r²SCAN gives monoclinic HgGaAlGeAs4 (space group Pc) a theoretical band gap of 0.58 eV.